Within r²SCAN+rVV10, a surface Ru atom (bonded to 6 Al and 4 Ru, and to F of the adsorbate; level with the adsorbate-free surface's top heavy atom; one of 2 alike) beside reacted MoF6 (split into F5Mo (on Al and Ru) and F (on Al and Ru)) on bare (110) face of RuAl (coverage = 1.00/nm2) (remark: other products may be lower) is found to have a shortest bond length Ru-Al of 2.49 Å, a longest bond length Ru-Al of 2.80 Å, a shortest bond length Ru-Ru of 2.79 Å, a longest bond length Ru-Ru of 3.09 Å and a bond length Ru-F (to the adsorbate) of 2.41 Å.